First-principles data

Cs2CuTaSe4 (cesium copper tantalum selenide) (Fddd) | r2SCAN meta-GGA | shear modulus G 7 GPa | Young's modulus E 19 GPa
Sr2Pd2Al (Immm) | r2SCAN meta-GGA | shear modulus G 25 GPa | Young's modulus E 63 GPa
LaNiAl2 intermetallic (Cmmm) | DFT (PBEsol) | D_calc 5.26 g/cm³ | energy relative to competing phases 62 meV per atom | DOS(EF) 0.80 per eV per atom
ScZrInN (scandium zirconium indium nitride) (P63mc) | r2SCAN meta-GGA | shear modulus G 87 GPa | Young's modulus E 211 GPa
Ti4Be2ZnB4 (titanium beryllium zinc boride) (Cmmm) | DFT (PBEsol) | D_calc 4.72 g/cm³ | energy relative to competing phases 34 meV per atom | DOS(EF) 0.34 per eV per atom
HfVMo intermetallic (Imma) | r2SCAN meta-GGA | K0 184 GPa
SnMg2SiN4 (I-42m) | HSE06 hybrid DFT | calculated minimum direct band gap 3.18 eV
AlTi2O4 (aluminum titanium oxide) (Fd-3m), wavelength: 633, thickness: 10 | DFT (PBEsol) | a* -9 | b* (yellowness/blueness) 57 | C* 57 | solar absorptance αs (flat surface) 42 % | luminous transmittance in daylight (10 nm film) 81 % | hyperbolic window width ΔE 0.00 eV
PdNa6Ge2S8 (P-1) | HSE06 hybrid DFT | calculated minimum direct band gap 2.95 eV | calculated E_gap with SO coupling 2.92 eV
Cu3Au2 (I4/mmm) | r2SCAN+rVV10 | transport spin polarization (negative if minority spins dominate) 0.00 % | vF (rms) 11.23 10⁵ m/s | lowest plasma frequency ωp along any direction 8.09 eV | product of bulk resistivity and electron mean free path 8.4 10⁻¹⁶ Ω m² | resistivity × electron MFP, best axis 8.3 10⁻¹⁶ Ω m² | resistivity scaling figure of merit ρ0 × λ (worst axis) 8.6 10⁻¹⁶ Ω m²
LiTb2Ir2 (Immm) | r2SCAN+rVV10 (remark: 4f levels left out) | calculated Eg 0.00 eV
PtI2 (platinum(II) iodide) (Cmce) | HSEsol | calculated Eg 0.48 eV